Computed values

compound & space group & case & observed & functional & result \\
\hline
VNi6Al & P4/mmm & - & - & DFT-r2SCAN & E$_f$ -0.35 eV/atom \\
rhombohedral BiTmO$_3$ & No. 161 & - & - & DFT-r2SCAN & mass density 9.25 g/cc; formation energy ΔE$_{cp}$ relative to the most competing phases 40 meV atom⁻¹ \\
FeRuTe4 & P21/c & - & - & DFT-r2SCAN & E$_f$ -0.19 eV/atom \\
Ca2IrZn3 & R-3m & - & - & r2SCAN+rVV10 & V/N 18.1 A^3/atom \\
defect chalcopyrite HgGa2S4 & I-4 & - & density 5 g/cm³ (defect chalcopyrite) & DFT-r2SCAN & mass density 4.85 g/cc; formation energy ΔE$_{cp}$ relative to the most competing phases -28 meV atom⁻¹; cohesive energy 3.24 eV/atom \\
Ti2NiSb6 & I4/m & - & - & DFT-r2SCAN & maximum on-site magnetic moment 0.49 Bohr magnetons; μ$_{0M}$ 0.04 T; absolute DOS spin polarization at E$_F$ 9 %; energetic preference for ferromagnetism over the lowest-lying alternative ordering 6 meV per magnetic atom \\
hexagonal Pt$_2$LuCaP$_2$ & No. 194 & - & - & DFT-r2SCAN & mass density 9.69 g/cc; formation energy ΔE$_{cp}$ relative to the most competing phases 16 meV atom⁻¹; cohesive energy 5.44 eV/atom; total density of states (TDOS) at E$_F$ 0.247 per eV per atom \\
Pb2FeIF6 & P321 & - & - & r2SCAN+U & total magnetic moment per atom 0.00 μB/atom \\
tetragonal SnCoZnSe$_4$ & No. 121 & - & - & a study of an altermagnet's splitting in HSE06 (with r2SCAN's k-mesh correction) & average altermagnetic spin splitting (HSE06) 0.086 eV \\
monoclinic ordered Mg$_{0.8}$Zn$_{0.2}$O & No. 12 & - & - & DFT-r2SCAN & mass density 4.30 g/cc; formation energy ΔE$_{cp}$ relative to the most competing phases 18 meV atom⁻¹; cohesive energy 4.94 eV/atom \\
MgAlCrO4 & P-4m2 & - & - & r2SCAN+U & total magnetic moment per atom 0.00 μB/atom \\
rhombohedral MoMnLaBaO$_6$ & No. 146 & - & - & r2SCAN+U & maximum on-site magnetic moment 4.16 Bohr magnetons; μ$_{0M}$ 0.00 T; energetic preference for ferromagnetism over the lowest-lying alternative ordering -7 meV per magnetic atom \\
monoclinic W$_2$YB$_2$ & No. 15 & - & - & DFT-PBE & V/N 15.2 A^3/atom \\
hexagonal SnCoZr & No. 189 & spin polarisation off & - & DFT-r2SCAN & mass density 8.55 g/cc; cohesive energy 4.97 eV/atom; total density of states (TDOS) at E$_F$ 0.272 per eV per atom \\
rhombohedral Bi$_2$PrCs & No. 166 & - & - & DFT-PBE & mass density 6.45 g/cc; formation energy ΔE$_{cp}$ relative to the most competing phases 278 meV atom⁻¹; total density of states (TDOS) at E$_F$ 0.90 per eV per atom \\
NiBe3 & P63/mmc & no spin & - & DFT-r2SCAN & shear modulus 55 GPa; Young's modulus 149 GPa \\